First-principles data

Experimentally, GaAs (phase not stated) has a band gap of 1.4 eV (n+ layer, rounded value). Calculations on wurtzite GaAs with HSE06@PBE yield a calculated band gap of 1.1 eV.